crystal & symmetry & case & theory & enthalpy of formation [eV per atom] \\
\hline
(Ta$_x$Fe$_{1-x}$)$_2$B (x = 0.25) & #140 & statistically disordered mixed crystal & r2SCAN meta-GGA & -0.20 \\
Ru$_2$GdP$_2$ & #139 & - & r2SCAN meta-GGA & -1.11 \\
(Zr$_x$Hf$_{1-x}$)$_2$Si (x = 0.75) & #140 & statistically disordered mixed crystal & r2SCAN meta-GGA & -0.81 \\
delafossite CuEuO$_2$ & - & - & r2SCAN meta-GGA & -2.17 \\
rhombohedral NiLaO$_3$ & - & - & r2SCAN meta-GGA & -2.49 \\
GdV$_x$Al$_{1-x}$O$_3$ (x = 0.125) & #62 & statistically disordered mixed crystal & r2SCAN+U & -3.61 \\
BaCa$_2$C$_2$O$_6$F$_2$ & #63 & - & r2SCAN meta-GGA & -2.86 \\
NbN$_{1-x}$S$_x$ (x = 0.267) & #187 & statistically disordered mixed crystal & r2SCAN meta-GGA & -1.09 \\
BaCoS2 & P-1 & - & r2SCAN meta-GGA & -1.42 \\
MnGeTe$_4$ & #10 & - & r2SCAN+rVV10 & -0.16 \\
ZrFeSi0.25P0.75 & Pnma & random alloy & r2SCAN meta-GGA & -0.94 \\
(V$_x$Mn$_{1-x}$)$_2$O$_5$ (x = 0.875) & #59 & statistically disordered mixed crystal & r2SCAN+rVV10 & -2.35 \\